Computed values

| Compound | Symmetry | Functional | Reciprocal of the direction-averaged inverse hole effective mass [m0] |
|---|---|---|---|
| Cd3TeSSe | Cm | SCAN | 0.255 |